DFT results

compound	space group	theory	lowest optical phonon frequency at Γ (imaginary shown as negative) [1/cm]	average κ_L at room temperature [W/m-K]	average κ_L at room temperature (isotopically pure) [W/m-K]
Mg6GeO8	Fm-3m	r²SCAN	212.6	15.84	16.33